DFT results

We ran r²SCAN on diffusion of Ti in the plane of the coincidence interface of Cu(111) with Si-terminated 3C-SiC(111) (lattices matched 13:9 by surface cells, in-plane rotation 13.9°, SiC lattice strained to fit by -1.4% and -1.4%) (remark: this method missed its lab check; an idealized interface) and found that its energy of the substitutional Ti above the most stable state of Ti there is 0.00 eV and its energy of the pair of substitutional Ti and a vacancy on Cu sites above the most stable state of Ti there is 0.89 eV.